PBEsol run on In2AuAg2Sb2 (space group P-1) (remark: doubtful: a label or description may not fit the structure that was computed) finished: Au3In2Sb2–Ag3In2Sb2 mixing energy (C2/m endmembers as reference) = -1.735 meV atom⁻¹